Task: estimate the HSE06 result for a N dopant on an O site next to a Ga dopant on a Zr site in monoclinic ZrO₂ (remark: shallow levels aren't counted).
Answer: lowest stable charge -2 e

Task: estimate the HSE06 result for a La dopant on a Zr site next to a C dopant on an O site in HfZrO₄ [#7] (an ordered alloy) (remark: shallow levels aren't counted).
Answer: lowest stable charge -3 e

Task: estimate the HSE06 result for a Ga dopant on a Si site next to a C dopant on a Si site in α-quartz SiO₂ (remark: shallow levels aren't counted).
Answer: lowest stable charge -1 e

Q: What does HSE06 give for a F dopant on an O site next to a Ca dopant on a Hf site in monoclinic HfO₂ (remark: shallow levels aren't counted)?
A: The lowest stable charge is -1 e.